{"compound": "α-quartz SiO2", "system": "K-C pair (K(i)–C(O)), q = 0, S = 1/2, approximately C1 symmetry", "method": "DD-PBE0 on HSE06 geometries", "total spin population on the C atoms [electrons]": 0.84, "total spin population on the K atoms [electrons]": 0.00, "total spin population on the O atoms [electrons]": 0.12, "total spin population on the Si atoms [electrons]": 0.05}
{"compound": "amorphous indium zinc oxide with an atomic In:Zn ratio of 1:1", "system": "O atom (neighbours Zn at 1.94 Å (which has 3 O), Zn at 2.01 Å (4 O), In at 2.11 Å (5 O), In at 2.19 Å (6 O); 2.62 Å from the defect) at an O vacancy with one H 2.7 Å away (charge 0; as H on metal; the missing O was bonded to 2 In and 1 Zn; the metals nearest to the vacant site are In at 1.7 Å, Zn at 2.1 Å, In at 2.2 Å, In at 3.1 Å and Zn at 3.7 Å)", "method": "HSE06 on r2SCAN geometries", "remark": "not checked against measurements; a learned potential made the glass; this form is never the stable one in HSE06", "oxygen-17 isotropic hyperfine coupling (HFC) [MHz]": -30.5, "principal ¹⁷O hyperfine coupling constant of smallest magnitude [MHz]": -23.1, "principal ¹⁷O hyperfine coupling constant of intermediate magnitude [MHz]": -23.5, "largest-magnitude ¹⁷O A-tensor principal component [MHz]": -45.0}